With r2SCAN+rVV10 on rescaled rev-vdW-DF2 geometries, we obtain for one N solute atom at a top-plane substitutional site of the Mo(321) stepped surface (optimized geometry has N off its nominal site) (remark: the same calculation in rev-vdW-DF2 missed its lab check on pure metals; metastable, as the impurity lies lower away from the site) an E_subst for N replacing Mo, with μ(N) = E(NH3, gas) − (3/2)E(H2, gas) and μ(Mo) = E(solid Mo) per atom of -0.37 eV and a seg. energy (ref. like site at depth 4.0 Å, negative favors this site) of -2.97 eV. With r2SCAN+rVV10, we obtain for the reaction [C4H7O2]* + Ru(tmm)(CO)3 → [C4H7O2]Ru(tmm)(CO)2* + CO (Ru(tmm)(CO)3 = tricarbonyl(trimethylenemethane)ruthenium) at a full inhibitor layer of butanoic acid (bound by nPrCOOH + NH2* → C4H7O2* + NH3; 4.3 per nm²), less one molecule per cell, on amorphous Si3N4 with 4.3 NH2 and 4.3 NH per 100 Å² of surface (surface cell area 1.16 nm²) (remark: not checked against measurements; an unconfirmed saddle; its edge-sharing tetrahedra may be unusually reactive; one patch of a glass that a learned potential made; the slab has a lower form) an ETS relative to the separated reactants of 1.58 eV and a ΔE‡ (from the adsorbed state) of 2.18 eV. With DD-PBE0, we obtain for V_O in a-In-Ga-Zn-O (In:Ga:Zn = 1:1:2) (mean value over the sites) (remark: a learned potential made the glass; not checked against measurements) a lowest single-step vacancy migration energy, charge state +2 of 0.71 eV. With LAK + Boltzmann transport, we obtain for fcc Ir(111) with a F coverage of 7.8 atoms/nm², randomly deposited and annealed (2 structures sampled and averaged, surface repeat unit of 102 Å²) (remark: the same calculation in r2SCAN missed its lab check) a fraction of drift momentum lost in surface scattering, 1 - p (0 if specular) of 0.818 and a surface-scattering contribution to the resistivity–thickness product per surface, thick-film limit of 4.84 μΩ cm nm. Calculations on a neutral Mn atom interacting with a neutral Cs atom in vacuum (different orbitals for different spins, lowest state found) with scalar-relativistic r2SCAN yield a net unpaired electron count at an internuclear distance of 0.7 Å of 0.00, a net unpaired electron count at an internuclear distance of 0.8 Å of 0.00, a net unpaired electron count at an internuclear distance of 0.9 Å of 0.00, a net unpaired electron count at an internuclear distance of 1 Å of 0.00, a net unpaired electron count at an internuclear distance of 1.1 Å of 0.00 and a net unpaired electron count at an internuclear distance of 1.2 Å of 2. With transition-state theory on optB88-vdW//r2SCAN+rVV10, we obtain for the reaction [C2H5O]* + Mo(NtBu)2(NMe2)2 → NMe2* + [C2H5O]Mo(NtBu)2(NMe2) (Mo(NtBu)2(NMe2)2 = bis(tert-butylimido)bis(dimethylamido)molybdenum) at a full inhibitor layer of ethanol (bound by EtOH + OH* → C2H5O* + H2O; 5.4 per nm²) on a-Al2O3 slab with 7.2 surface OH per nm² (1.11 nm² supercell, gas pressure 10 Pa) (remark: not checked against measurements; crowded by its periodic images; from a constrained structure, not a true saddle; one patch of a glass that a learned potential made; the constraint may raise the top; the products lie above the transition state; the slab has a lower form; with estimated vibrations) an activation energy for reaction out of the adsorbed state from the Arrhenius equation at 250 °C of 1.90 eV and a log k (base 10, k in s⁻¹) for the surface reaction from the adsorbed state at 250 °C of -8.1. With HSE, we obtain for Y substituting for Li in LiNbO3-type lithium metatantalate (remark: this charge state isn't settled) a nearest-neighbor Y-O distance (charge state +2) of 2.15 Å and a magnitude of the Y displacement from its lattice site for defect charge +2 of 0.32 Å. Calculations on the wet-etch step in which aqueous OH⁻ breaks the Ge-Si bond of the SiGe cluster model Ge(SiH3)(OH)2-SiH3 (3 additional explicit H₂O, etchant at 1 mol L⁻¹, associative reaction path) with ωB97M-V/SMD//B3LYP-D4 (remark: this method missed its lab check) yield a Gibbs free energy of association of the separated reactants into the reactant complex at 25 °C of 12.6 kJ/mol, a ΔG_TS1 referenced to the separate reactants (Ge–O bond making and H transfer, T = 25 °C) of 34.4 kJ/mol, a relative free energy ΔG of the adduct IM1 at 25 °C (separated reactants taken as zero) of 24.5 kJ/mol, a ΔG(isolated reactants → transition state 2) for cleavage of the Ge–Si bond at 25 °C of 69.1 kJ/mol, a Gibbs free energy of the second intermediate (bond cleaved, new group on the central atom) relative to the separated reactants at 25 °C of 66.9 kJ/mol and a free energy of the third activated complex (H transfer) relative to the sum of the individual reactant free energies at 25 °C of 77.1 kJ/mol. With DD-RSH-CAM, we obtain for C on O's site in cubic Y2O3 [Ia-3] (remark: a further charge may be stable) a most positive stable charge of 4 e and a q_min (lowest stable charge state) of -2 e. Calculations on solid Si6Cl12 (SMILES Cl[Si]1(Cl)[Si](Cl)(Cl)[Si](Cl)(Cl)[Si](Cl)(Cl)[Si](Cl)(Cl)[Si]1(Cl)Cl) (molecular solid crystallizing in C2/c, primitive cell containing 2 formula units) with r2SCAN-D4//rev-vdW-DF2 (remark: the same calculation in rev-vdW-DF2 missed its lab check on differences between like compounds) yield a sublimation energy at 0 K without ZPE of 93.7 kJ/mol, a molar enthalpy of sublimation at T = 298 K of 88.8 kJ/mol and a D4 London dispersion contribution to the sublimation energy (no vibrations) of 74.0 kJ/mol. Calculations on the removal of one surface atom as TiF4(g) on rearranged form of fluorinated rutile TiO2(110), with terminal F and bridging F, after replacing 5.2 O per nm² by 2 F each (1.15 nm² supercell) with r2SCAN+rVV10 (remark: not checked against measurements; a rebuilt layer, which a real surface needn't reach; an upper bound; sensitive to the slab's thickness) yield a removal energy at the easiest site found, with any ligands taken from the surface of 0.83 eV. With ωB97M-V/C-PCM//B3LYP-D4, we obtain for H3PO4-induced Si–Si bond scission in the silicon model cluster Si(SiH3)(OH)2–SiH3 in the aqueous phase (1 M etchant, +3 explicit H2O, direct reaction, no adduct formed) (remark: this method missed its lab check) a largest free energy barrier at 25 °C measured from the reactants or any preceding minimum of 95.9 kJ/mol and a log10(k_Eyring/s⁻¹) per bond at 25 °C with 1 mol/L etchant of -4.0. With PBEsol on rescaled r2SCAN geometries, we obtain for an extra F atom in amorphous Ru50Ta50 (mean over cells, without zero-point energy) (remark: not checked against measurements; a learned potential made the glass) a ΔE_sol per atom from F2(g) at the lowest-energy site of -1.86 eV. With r2SCAN+rVV10, we obtain for (Ca, Si)-codoped w-GaN with Ca on 25% and Si on 25% of cation sites (σ = 0, monodomain, single SQS configuration, Ga24Ca12Si12N48) an e33^clamped-ion of -0.65 C m⁻², an e33^int of 1.91 C m⁻² and a frozen-ion elastic constant C33 of 392 GPa. Calculations on Ti on Hf's site in monoclinic HfO2 [P21/c] (charge -1, spin 1/2, about C1 symmetry, nucleus: Hf with 7 O at 2.07 to 2.26 Å, 3.42 Å from the atom with the most spin) with PBEsol on HSE06 geometries yield an atomic spin population (Voronoi partitioning) of 0.009 electrons. With r²SCAN, we obtain for Ti on W's site in amorphous W36Si14N50 (mean over sites) (remark: not checked against measurements; a learned potential made the glass) a substitutional formation energy referenced to bulk Ti and bulk W of -2.52 eV.